Calculated properties

According to r2SCAN+rVV10, (ClO2F)(ClO3F) in P212121 has a shear modulus of 3 GPa and a Young's modulus of 7 GPa.
According to r2SCAN meta-GGA, Ba5Zr2P3 in P2/m (remark: the magnetic order is undecided) has a largest atomic moment of 0.12 μB, a magnetisation of 0.03 T and a size of the spin polarisation at Fermi level of 1 %.
According to r2SCAN+U, indium molybdenum oxide (In$_2$MoO$_5$) in P1 has a density of 6.75 g/cm³ and an energy above competing phases of 72 meV/atom.
According to r2SCAN+rVV10, magnesium aluminum antimonide (MgAlSb) in Cmcm has an energy of formation of -0.13 eV/atom.
According to r2SCAN meta-GGA, cesium magnesium manganese antimonide (CsMgMnSb$_2$) in P4$_2$/mmc has a volume of 33.5 Å³/atom.
According to r2SCAN meta-GGA, calcium nickel nitride (CaNi$_5$N$_4$) in P4/mmm has an energy of formation of 0.06 eV/atom.
According to r2SCAN meta-GGA, intermetallic Ti$_3$Nb$_2$Mn$_6$Sn in P$\bar{3}$m1 has a volume of 15.4 Å³/atom.
According to r2SCAN meta-GGA, Sr$_2$MgO$_6$S in P2$_1$ has a calculated least direct gap of 3.24 eV.
According to r2SCAN+U, a (100)-oriented FeCuYBaO$_5$ surface in P4mm has a surface energy of 1.33 J/m2.
At the r2SCAN+U level, VAsO4 in I41md shows a net moment of 0.00 μB/atom.
At the RPBE level, C15 Laves phase Ir$_2$Ce (compare: elements) shows a volume in RPBE of 18.77 Å³ per atom, a formation energy in RPBE of -0.777 eV per atom and a largest moment on an atom in RPBE of 0.00 μB.
At the r2SCAN+rVV10 level, zinc chromium sulfide (Zn$_2$CrS$_4$) in Fd$\bar{3}$m shows an energy of formation of -0.60 eV/atom.
According to r2SCAN meta-GGA, a (101)-oriented Re$_2$MoIrCu$_2$S$_8$ surface in I$\bar{4}$2m (remark: may be polar) has a surface energy of 1.01 J/m2.
According to r2SCAN+rVV10, Pd5As3 in C2 has a density of 9.70 g/cm³, an energy above competing phases of 70 meV/atom, a cohesive energy of 4.24 eV/atom and a states at Fermi level of 0.45 per eV per atom.
At the r2SCAN meta-GGA level, cobalt boride (Co$_3$B) in I$\bar{4}$ shows an energy of formation of -0.10 eV/atom.
According to PBEsol+DMFT at 600 K with a fixed double counting, paramagnetic, Ti$_2$N$_2$S in P6$_3$/mmc (double counting: fixed, bands: pbesol, kelvin: 600) has a paramagnet's gap by DMFT of 0.0 eV, a paramagnet's largest lasting local moment along one axis by DMFT of 0.04 μB and a largest instantaneous local moment along one axis by DMFT of 1.38 μB.